Computed values

crystal; symmetry; system; theory; remark; result
FeMnBr4; R-3m, #166; neutral bromine vacancy defect (next to 3 Fe), 24-atom cell; rVV10; doubtful: the cell, or its vacuum, may be too small for this result; D(E) averaged from about 0.4 eV below to about 0.4 eV above EF 0.254 states/eV per atom
PdPt2Sr4; R-3m, #166; -; DFT (LDA); doubtful: it includes the strain energy of another functional's geometry; ΔHf -0.63 eV per atom